We ran DFT (LDA) on 2H-SiC (P63mc) (-0.75% biaxial strain in the (0001) plane) and found that its average electron effective mass is 0.35 m₀. In experiments on unstrained SiC (α, wurtzite, P63mc), the electron mass is 0.6 m_e.
When SiAs2O7 (P63/m) is calculated with DFT-PBEsol, the average electron effective mass is 0.54 m₀.